Crystal	Symmetry	Functional	Result
orthorhombic NiY2Sb	Amm2	r2SCAN meta-GGA	quadrupole coupling size (Sb) 83.9 MHz; highest NQR line (Sb) 24.8 MHz
triclinic C4H14MoN2S4	P-1	r2SCAN+rVV10	field gradient Vzz (Mo) -0.88 ×10²¹ V/m²; field gradient's asymmetry (Mo) 0.34; quadrupole coupling size (Mo) 0.467 MHz; highest NQR line (Mo) 0.137 MHz